Calculations on TaMo3 in P4/mmm with TM yield an energy of formation of -0.13 eV per atom. In experiments on BaF2 (Fm-3m), the formation enthalpy is -287.9 kcal/mol (298 K). Calculations on frankdicksonite (BaF2) with RPA@r2SCAN yield an energy of formation of -4.13 eV per atom. Calculations on Cu2Ga in P-3m1 with MS-PBEl yield an energy of formation of -0.12 eV per atom. When NaBO2 (R-3c) is measured, the formation enthalpy is -977 kJ/mol (298 K). Calculations on NaBO2 in C2/c with rVV10 yield an energy of formation of -2.27 eV per atom. With TM, we obtain for Ga2GeTe4 in C2/m (remark: doubtful: it includes the strain energy of another functional's geometry) an energy of formation of -0.14 eV per atom. Calculations on BAl6N6As in R3m with PBEsol yield an energy of formation of -1.01 eV per atom. Calculations on CaLu2AlO in P4/mmm with r²SCAN yield an energy of formation of -1.39 eV per atom. Calculations on ZrNi2Cu in P4/mmm with r²SCAN yield an energy of formation of -0.22 eV per atom.